MgZn7O8 in P3m1, neutral Zn vacancy (site 6 of 7), 48-atom cell, from the pure elements
functional: PBE
energy of formation: 5.27 eV

CdIn₂O₄Sn in Pmm2, #25, neutral Sn-on-Cd antisite defect, 32-atom host supercell, chemical potentials taken from the elemental phases
functional: PET-OMAD-S (machine-learned potential)
energy of formation: -0.03 eV

GeSb₂Se₄ in R3m, #160, neutral vacancy on the Ge sublattice, 28-atom host supercell, chemical potentials taken from the elemental phases
functional: rVV10
energy of formation: 1.61 eV

Al₃As₅Ga₃N in Pmm2, #25, neutral vacancy on the Ga sublattice (site 1 of 3), 24-atom host supercell, chemical potentials taken from the elemental phases
functional: SevenNet-l3i5 (machine-learned potential)
energy of formation: 2.11 eV

ordered In₀.₅Ga₀.₅AlO₃ in P1, #1, neutral vacancy on the O sublattice (next to 2 Ga and 1 In), 30-atom host supercell, chemical potentials taken from the elemental phases
functional: r2SCAN
energy of formation: 3.16 eV

Hf₂N₅NbTi₂ in Cm, #8, neutral vacancy on the Ti sublattice (site 2 of 2), 30-atom host supercell, chemical potentials taken from the elemental phases
functional: PET-MAD-S 1.6 (machine-learned potential)
energy of formation: 2.28 eV

CdZnTe2 in P3m1, neutral Cd vacancy, 36-atom cell, from the pure elements
functional: PBEsol
remark: doubtful: it includes the strain energy of another functional's geometry
energy of formation: 2.43 eV

ordered Ga₀.₁₂₅Al₀.₈₇₅As₀.₅Sb₀.₅ in P1, #1, neutral As-on-Sb antisite defect (site 2 of 4), 32-atom host supercell, chemical potentials taken from the elemental phases
functional: PET-OMat-S (machine-learned potential)
energy of formation: -0.64 eV

ordered Cd₀.₅Zn₀.₅S in P3m1, #156, neutral vacancy on the S sublattice (next to 1 Cd and 3 Zn), 32-atom host supercell, chemical potentials taken from the elemental phases
functional: PET-OMat-S (machine-learned potential)
energy of formation: 3.15 eV

GeSi2N4 in Pm, neutral N vacancy (site 1 of 8), 28-atom cell, from the pure elements
functional: PBEsol
remark: doubtful: it includes the strain energy of another functional's geometry
energy of formation: 4.09 eV

Cl₅INa₆ in Cmmm, #65, neutral Li interstitial defect, 24-atom host supercell, chemical potentials taken from the elemental phases
functional: SevenNet-0+D3(BJ) (machine-learned potential)
energy of formation: -0.66 eV

Ga2S2Te in I41md, neutral Te vacancy, 40-atom cell, from the pure elements
functional: r²SCAN+SOC
remark: doubtful: it includes the strain energy of another functional's geometry
energy of formation: 2.43 eV

GaTiTaO6 in P42nm, neutral Ga-on-Ti antisite, 36-atom cell, from the pure elements
functional: MACE-MPA-0+D3(BJ) (machine-learned potential)
energy of formation: 4.76 eV

ordered In₀.₅Ga₀.₅As₀.₅Sb₀.₅ in P3m1, #156, neutral Sb-on-Ga antisite defect, 36-atom host supercell, chemical potentials taken from the elemental phases
functional: PBE
remark: doubtful: it includes the strain energy of another functional's geometry
energy of formation: 1.99 eV

ordered Ga₀.₅Al₀.₅As₀.₅Sb₀.₅ in R3m, #160, neutral vacancy on the Ga sublattice, (0001) biaxial strain ε = +0.8% (indexed on the ordered crystal's axes), 28 atoms per cell, elemental reference states
functional: LDA
remark: doubtful: it includes the strain energy of another functional's geometry
energy of formation: 2.59 eV

CaIn2 in P63/mmc, neutral Ca-on-In antisite, 36-atom cell, In-rich
functional: TPSS
remark: doubtful: it includes the strain energy of another functional's geometry
energy of formation: 2.83 eV

ordered W₀.₅Mo₀.₅Te₁.₂₅S₀.₂₅Se₀.₅ in Cm, #8, neutral vacancy on the Te sublattice (site 5 of 5), 24-atom host supercell, chemical potentials taken from the elemental phases
functional: optB88-vdW
remark: doubtful: it includes the strain energy of another functional's geometry
energy of formation: 1.82 eV

AlGa₂NP₂ in Imm2, #44, neutral interstitial P, 30-atom host supercell, chemical potentials taken from the elemental phases
functional: PBEsol
energy of formation: 0.66 eV

Se₃TaTeW in P3m1, #156, neutral vacancy on the Te sublattice, 24-atom host supercell, chemical potentials taken from the elemental phases
functional: SevenNet-0 (machine-learned potential)
remark: doubtful: it includes the strain energy of another functional's geometry
energy of formation: 0.95 eV

LuNi₂Si₂ in I4/mmm, #139, neutral vacancy on the Ni sublattice, biaxially strained by -1% in the (001) plane, supercell of 25 atoms, pure-element chemical potentials
functional: MACE-MPA-0 (machine-learned potential)
energy of formation: 1.67 eV

Mo4S5Te3 in P3m1, neutral Mo vacancy (site 1 of 4), 36-atom cell, from the pure elements
functional: PBE+D3(BJ)
energy of formation: 4.02 eV

BiSbSeTe₂ in P1, #1, neutral Sb-on-Bi antisite defect (next to 4 Se and 2 Te), 30-atom host supercell, chemical potentials taken from the elemental phases
functional: r2SCAN
remark: doubtful: it includes the strain energy of another functional's geometry
energy of formation: 0.39 eV

PtSSe₂SnTe, neutral Se-on-Pt antisite defect in a sheet, 36-atom host supercell, chemical potentials taken from the elemental phases
functional: PET-OMat-S (machine-learned potential)
energy of formation: 1.97 eV

Co₄NbTi in F4̄3m, #216, neutral Ti-on-Co antisite defect, 24-atom host supercell, chemical potentials taken from the elemental phases
functional: PET-OMat-S (machine-learned potential)
energy of formation: -0.01 eV

Ga4Te2SeS in P3m1, neutral Te vacancy (site 1 of 2), 32-atom cell, from the pure elements
functional: PBE+D3(BJ)
energy of formation: 2.09 eV

AuLi₂Mg₃ in P3̄m1, #164, neutral Li-on-Mg antisite defect (14-fold site), 36-atom host supercell, chemical potentials taken from the elemental phases
functional: PBEsol
energy of formation: 0.19 eV

Ge3Si11 in R3m, neutral Si vacancy (site 5 of 11), 42-atom cell, Si-rich
functional: LDA
energy of formation: 3.25 eV

delafossite CoO₂Pd, neutral vacancy on the Pd sublattice, 28-atom host supercell, chemical potentials taken from the elemental phases
functional: PBE
remark: doubtful: it includes the strain energy of another functional's geometry
energy of formation: 1.14 eV

Bi₃GeScTe₇ in P3m1, #156, neutral vacancy on the Te sublattice (site 4 of 7), 36-atom host supercell, chemical potentials taken from the elemental phases
functional: LDA
remark: doubtful: it includes the strain energy of another functional's geometry
energy of formation: 1.52 eV

CsCu₂I₃ in Cmcm, #63, neutral vacancy on the I sublattice (4-fold site), 24-atom host supercell, chemical potentials taken from the elemental phases
functional: MACE-MPA-0 (machine-learned potential)
remark: doubtful: it relaxed to a cell whose proportions differ from the given one's by over 8%
energy of formation: 1.68 eV

Ti2NbAlC2 in P3m1, neutral Ti vacancy (site 1 of 4), 48-atom cell, from the pure elements
functional: PBE
energy of formation: 5.11 eV

beta-germanium nitride, neutral Ge-on-N antisite defect (site 2 of 2), Ge-rich limit, 28-atom supercell
functional: PBEsol
energy of formation: 4.16 eV